Computed values

At the DFT (PBEsol) level, Nb1 Rb2 S6 Ta1 in Imm2, no. 44 (remark: doubtful: the cells may differ in a second way, such as a distortion that only some of them made, so their differences needn't come from the stated change) shows a density of 4.073 g/cm³, a mean distance to the nearest neighbour of 2.470 Å, a mean distance from Nb to its 4 nearest neighbours of 2.343 Å and a mean distance from Ta to its 4 nearest neighbours of 2.272 Å.

According to HSE06 hybrid DFT, L12 Pt3Al (-2.4% biaxial strain in the (001) plane) (remark: doubtful) has an energy relative to the unstrained cell of 20.14 meV/atom.